{"compound": "CaMgNi2H6", "space_group": "Fm-3m", "method": "GGA-PBEsol", "shear elastic modulus [GPa]": 50, "tensile modulus [GPa]": 129}